Computed values

magnesium scandium sulfide thiospinel
functional: r2SCAN, of the electrons alone
optical index n: 2.397
birefringence: 0.000

cubic KMgBO₃ [P2₁3, #198]
functional: r2SCAN, of the electrons alone, at long wavelengths
optical index n: 1.540
birefringence: 0.000

ZrO(SO4) [I-4m2]
functional: r2SCAN, of the electrons alone, at long wavelengths
optical index n: 1.870
birefringence: 0.266

orthorhombic NaAlF₄ (sodium tetrafluoroaluminate) [Cmcm, #63]
functional: r2SCAN, of the electrons alone, at long wavelengths
optical index n: 1.356
birefringence: 0.011

Ca3Bi2Ti3O12 [Ia-3d]
functional: r2SCAN, of the electrons alone, at long wavelengths
optical index n: 2.129
birefringence: 0.000

hexagonal NaSnP [P6₃mc, #186]
functional: r2SCAN, of the electrons alone, at long wavelengths
optical index n: 2.996
birefringence: 0.602

cubic LiTiNiIn [F-43m, #216]
functional: r2SCAN, of the electrons alone, at long wavelengths
optical index n: 4.940
birefringence: 0.000

monoclinic VO₂F (vanadium dioxyfluoride) [Cc, #9]
functional: r2SCAN, of the electrons alone, at long wavelengths
optical index n: 2.035
birefringence: 0.488

Ac2Ge3O9 [I23]
functional: r2SCAN, of the electrons alone, at long wavelengths
optical index n: 1.957
birefringence: 0.000

hexagonal La₂Si₆O₁₅ [P6₃/m, #176]
functional: r2SCAN, of the electrons alone, at long wavelengths
optical index n: 1.654
birefringence: 0.012

orthorhombic Cu₃PSe₃S [Pmn2₁, #31]
functional: r2SCAN, of the electrons alone, at long wavelengths
optical index n: 3.303
birefringence: 0.054

monoclinic SrTiSiO₅ [C2/c, #15]
functional: r2SCAN, of the electrons alone, at long wavelengths
optical index n: 2.033
birefringence: 0.231

wurtz-stannite Li₂CdSiS₄
functional: r2SCAN, of the electrons alone, at long wavelengths
optical index n: 2.086
birefringence: 0.132

tetragonal Pb₃TiO₆ [P4bm, #100]
functional: PBEsol, of the electrons alone, at long wavelengths
optical index n: 2.549
birefringence: 0.106

orthorhombic KHfF₅ [Cmce, #64]
functional: r2SCAN, of the electrons alone, at long wavelengths
optical index n: 1.493
birefringence: 0.025

orthorhombic YPTe [Pnma, #62]
functional: r2SCAN, of the electrons alone, at long wavelengths
optical index n: 3.839
birefringence: 0.294

monoclinic SrBi₂Al₂O₇ [C2/m, #12]
functional: r2SCAN, of the electrons alone, at long wavelengths
optical index n: 2.208
birefringence: 0.165

trigonal K₂PbF₆ (potassium hexafluoroplumbate) [P31c, #159]
functional: r2SCAN, of the electrons alone, at long wavelengths
optical index n: 1.469
birefringence: 0.027

trigonal Ce₂ZrO₆ [P-3m1, #164]
functional: r2SCAN, of the electrons alone, at long wavelengths
optical index n: 2.546
birefringence: 0.042

orthorhombic SrMg₂Se₃ [Cmc2₁, #36]
functional: r2SCAN, of the electrons alone, at long wavelengths
optical index n: 2.027
birefringence: 0.049

monoclinic Li₄(BH₄)Cl₃ [Cc, #9]
functional: r2SCAN, of the electrons alone, at long wavelengths
optical index n: 1.560
birefringence: 0.011

TlLaO2 [R-3m]
functional: r2SCAN, of the electrons alone, at long wavelengths
optical index n: 2.432
birefringence: 0.101

monoclinic Rb₂GeIBr₃ [Cm, #8]
functional: r2SCAN, of the electrons alone, at long wavelengths
optical index n: 2.024
birefringence: 0.237

InTiNbN4 [Ima2]
functional: r2SCAN, of the electrons alone, at long wavelengths
optical index n: 3.113
birefringence: 0.105